First-principles data

Formula & Space group & Case & Method & Remark & Result \\
\hline
Tl$_{2}$ReCl$_{6}$ & Fm-3m, No. 225 & $\mathrm{Te_{Cl}}$ defect, 1 in 24 & HSE06+SOC & not the ground state; doubtful: the moment doesn't fit the electron count, so bands are partly filled on this k-mesh & computed widest DOS gap near the Fermi level E$_{F}$ 0.880 eV; total magnetization of the cell 6.693 μB; maximum spin magnetic moment on a single atom 2.487 μB; maximum absolute site-resolved orbital moment m$_{orb}$ 0.062 μB \\
Ba2As & Pnma & neutral Ba vacancy (10-fold site), 24-atom cell, As-rich & r2SCAN+SOC & doubtful: it includes the strain energy of another functional's geometry & energy of formation -1.48 eV \\